First-principles data

Crystal & Space group & System & Method & Remark & Result \\
\hline
Au6Sr2Ge3 & P31m, no. 157 & Vac(Au)[0] (3-fold site), 33 atoms per supercell & DFT-PBEsol & - & D(E) averaged from about 0.4 eV below to about 0.4 eV above EF 0.393 states/eV per atom \\
Li2VF6 & P42/mnm & Zn substituting for Li, 1 in 8 & DFT-HSE06 & doubtful: it includes the strain energy of another functional's geometry & substitution energy E_sub 1.87 eV \\
Au2Pd2Mo & P-3m1, no. 164 & (10-10)-oriented surface, 9.7 Å thick & r²SCAN+SOC & - & D(E) averaged from about 0.2 eV below to about 0.2 eV above EF 0.622 states/eV per atom \\
Ti2HfC2N & I4mm, no. 107 & (110)-oriented surface, 4.4 Å thick & r²SCAN+SOC & - & surface energy per unit area 1.72 J/m² \\